Computed values

Within HSE06, a substitutional Se impurity at the S site in SSbSc<sub>2</sub> (R-3m) (1 out of 7) (remark: doubtful: it includes the strain energy of another functional's geometry) is found to have a substitution energy of 0.4 eV. Within r2SCAN+rVV10, Zr substituting for Sc in ScNbAs (P4/nmm) (1 in 8) is found to have a substitution energy of 0.0 eV.